Formula	System	Functional	Remark	Arrhenius activation energy of molecular desorption (250 °C) [eV]	Log10 of the rate constant of molecular desorption in s⁻¹ (150 °C)	Log10 of the rate constant of molecular desorption in s⁻¹ (250 °C)
amorphous HfO2 with 6.7×10¹⁴ OH/cm²	(cyclopentadienyl)tris(dimethylamido)hafnium adsorbed on a full inhibitor layer of 1-octanethiol (bound by OctSH + OH* → C8H17S* + H2O; 4.2 per nm²), less one molecule per cell,, 1.19 nm² supercell	transition-state theory on rev-vdW-DF2//r²SCAN+rVV10	not checked against measurements; one patch of a glass that a learned potential made; with estimated vibrations	0.66	11.2	12.7